DFT results

Q: What does PBEsol ΔSCF on r2SCAN+rVV10 geometries give for an O atom (in HMnO; bonded to H and Mn; accepting an H bond from O) of the adsorbed product of the step O-Mn(EtCp)* + H2O → O-Mn(OH)* + EtCpH (earlier: Mn(EtCp)2 binds at O-H and loses EtCp as EtCpH) on α-cristobalite SiO₂(101) with 4.9 Q³ silanols/nm² (0.61 nm⁻² coverage) (remark: its lab check passed, but had no case like this; the product may have lower forms)?
A: The binding energy Eb of the oxygen 1s level with respect to the vacuum level of the surface without adsorbates (calibrated to one measured line) is 537.68 eV and the O 1s chemical shift referenced to the substrate's own O 1s line is -0.26 eV.

Task: estimate the PBEsol ΔSCF on r2SCAN+rVV10 geometries result for an O atom (in AlClHO; bonded to H and Al, and to Hf of the surface) of the adsorbed product of the step O-AlMeCl* + H2O → O-AlCl(OH)* + CH4 (earlier: AlMe2Cl monomer binds at O-H and loses Me as CH4) on OH-terminated m-HfO₂(1̄11) (terminal OH: 2.3 nm⁻², bridging OH: 2.3 nm⁻²) (0.76 nm⁻² coverage) (remark: its lab check passed, but had no case like this; the product may have lower forms).
Answer: binding energy Eb of the oxygen 1s level with respect to the vacuum level of the surface without adsorbates (calibrated to one measured line) 537.58 eV and O 1s chemical shift referenced to the substrate's own O 1s line 2.23 eV